Crystal, Space group, System, Functional, Remark, Energy of formation [eV]
rhombohedral Ti2WTa2C5, No. 160, "V_C^{0} (next to 3 Ti and 3 W), 40-site supercell, all Δμ = 0 relative to the elemental phases", HSE06, doubtful: it includes the strain energy of another functional's geometry, 0.10